Simulation summary

According to PBEsol, Ag2Al2SSe3 (C2) has a strong-absorption onset (α = 10 μm⁻¹) of 2.853 eV, a reflectance R at λ = 589 nm of 25.18 %, a n(589 nm) of 3.003, a k at 589 nm of 0.180, a n(193 nm) of 2.163 and a k at 193 nm of 2.028.
At the LDA level, AlAsGa5N5 (P3) shows a strong-absorption onset (α = 10 μm⁻¹) of 3.200 eV, a reflectance R at λ = 589 nm of 23.84 %, a n(589 nm) of 2.904, a k at 589 nm of 0.106, a n(193 nm) of 2.376 and a k at 193 nm of 1.794.
According to r2SCAN, Yb6O6SeS2 (P-31m) has a strong-absorption onset (α = 10 μm⁻¹) of 4.871 eV, a reflectance R at λ = 589 nm of 15.48 %, a n(589 nm) of 2.297, a k at 589 nm of 0.000, a n(193 nm) of 2.865 and a k at 193 nm of 0.885.
According to PBEsol, Pb8S4Se3Te (Pm) has a strong-absorption onset (α = 10 μm⁻¹) of 1.195 eV, a reflectance R at λ = 589 nm of 56.38 %, a n(589 nm) of 5.791, a k at 589 nm of 2.642, a n(193 nm) of 1.079 and a k at 193 nm of 1.510.
According to evGW0@PBEsol, Ag2B2Se3Te (P1) has a strong-absorption onset (α = 10 μm⁻¹) of 2.898 eV, a reflectance R at λ = 589 nm of 27.73 %, a n(589 nm) of 3.225, a k at 589 nm of 0.003, a n(193 nm) of 2.013 and a k at 193 nm of 2.005.
According to HSEsol, C4CoN6 (P4_2/mnm) has a strong-absorption onset (α = 10 μm⁻¹) of 5.115 eV, a reflectance R at λ = 589 nm of 7.348 %, a n(589 nm) of 1.744, a k at 589 nm of 0.000, a n(193 nm) of 1.907 and a k at 193 nm of 0.016.
According to r2SCAN, K2Li2Se4Ti (C222) has a strong-absorption onset (α = 10 μm⁻¹) of 2.748 eV, a reflectance R at λ = 589 nm of 18.30 %, a n(589 nm) of 2.495, a k at 589 nm of 0.013, a n(193 nm) of 2.119 and a k at 193 nm of 0.842.
According to HSE06+D3(BJ), SiSbTe2S (P1) has a strong-absorption onset (α = 10 μm⁻¹) of 1.812 eV, a reflectance R at λ = 589 nm of 44.71 %, a n(589 nm) of 4.724, a k at 589 nm of 1.188, a n(193 nm) of 1.635 and a k at 193 nm of 1.916.
According to HSEsol+SOC, Ca6FNSiSn (F-43m) has a strong-absorption onset (α = 10 μm⁻¹) of 1.264 eV, a reflectance R at λ = 589 nm of 35.22 %, a n(589 nm) of 3.474, a k at 589 nm of 1.196, a n(193 nm) of 0.983 and a k at 193 nm of 1.759.
According to mBJ, β-cristobalite SiO2 (I-42d) has a strong-absorption onset (α = 10 μm⁻¹) of 10.73 eV, a reflectance R at λ = 589 nm of 2.277 %, a n(589 nm) of 1.355, a k at 589 nm of 0.000, a n(193 nm) of 1.408 and a k at 193 nm of 0.000. When SiO2 (quartz, P3121) is measured, the refractive index is 1.553 (at 589.3 nm, 293 K).
At the PBEsol level, NaLi3Ti4Ir4Sn4 (P-43m) shows a strong-absorption onset (α = 10 μm⁻¹) of 1.523 eV, a reflectance R at λ = 589 nm of 60.05 %, a n(589 nm) of 5.235, a k at 589 nm of 3.679, a n(193 nm) of 1.652 and a k at 193 nm of 2.322.
According to r2SCAN, the Ge(Mo) defect in BaMoO4 (C2/c) (sublattice concentration 1/4) has a strong-absorption onset (α = 10 μm⁻¹) of 4.692 eV, a reflectance R at λ = 589 nm of 9.346 %, a n(589 nm) of 1.871, a k at 589 nm of 0.116, a n(193 nm) of 2.053 and a k at 193 nm of 0.350.
According to sX-LDA, BiBr2Ca8SbTe4 (C222) has a strong-absorption onset (α = 10 μm⁻¹) of 2.333 eV, a reflectance R at λ = 589 nm of 25.57 %, a n(589 nm) of 3.025, a k at 589 nm of 0.237, a n(193 nm) of 1.651 and a k at 193 nm of 1.846.
According to HSE06, O12TeW3 (R-3) has a strong-absorption onset (α = 10 μm⁻¹) of 3.688 eV, a reflectance R at λ = 589 nm of 19.00 %, a n(589 nm) of 2.545, a k at 589 nm of 0.000, a n(193 nm) of 1.565 and a k at 193 nm of 1.615.
According to SCAN, Pd2SiGeSe6 (Cm) has a strong-absorption onset (α = 10 μm⁻¹) of 1.858 eV, a reflectance R at λ = 589 nm of 37.19 %, a n(589 nm) of 3.913, a k at 589 nm of 0.886, a n(193 nm) of 1.906 and a k at 193 nm of 1.794.
At the HSE06 level, HfLiPbRh (F-43m) shows a strong-absorption onset (α = 10 μm⁻¹) of 2.141 eV, a reflectance R at λ = 589 nm of 47.39 %, a n(589 nm) of 5.398, a k at 589 nm of 0.331, a n(193 nm) of 2.078 and a k at 193 nm of 2.691.